DFT results

crystal & symmetry & method & result & experiment \\
\hline
K2Ag2PaSe4 & C2/m & r2SCAN+rVV10 & magnitude of the Pa spin magnetic moment with spin-orbit coupling 0.90 μ_B & - \\
Nb₂Se₃ & P2₁/m & r2SCAN meta-GGA & shear modulus G 44.2 GPa; Young's modulus of elasticity 110 GPa; Poisson's ratio ν 0.24; density 6.80 g/cm^3; bulk modulus of elasticity 67.9 GPa; A^U 0.54 & density 7.012 g/cm³ (Mo2S3 type, X-ray density, X-ray diffraction) \\
Ba₂PtGa & R3m & r2SCAN+rVV10 & DOS at the Fermi level 0.80 per eV per atom & - \\
Nb₂Rh₃In₂ & R3̄m & r2SCAN meta-GGA & mean atomic volume 18.0 Å^3/atom & - \\